Crystal, Symmetry, Case, Functional, Remark, Result
tetragonal CoCr2, "I4/mmm, #139", -, MEAM (force field), doubtful: it relaxed to a cell whose proportions differ from the given one's by over 8%, bulk modulus B0 176 GPa
triclinic H2CuSeO5, "P-1, #2", "F_i⁰, vs. pure elements, 36 atoms/cell", r2SCAN meta-GGA, doubtful, formation energy E_f -0.02 eV